[r2SCAN meta-GGA] InTiWN2 (Cmcm): energy of formation = -0.9 eV per atom
[HSE06 hybrid DFT] Bi12NiO20 (I23, No. 197): energy of formation = -1.0 eV per atom